Simulation summary

| Formula | Case | Theory | VBM depth below vacuum [eV] |
|---|---|---|---|
| rock-salt scandium(III) nitride(001) surface | d_slab = 6.8 Å | PW91 | 3.26 |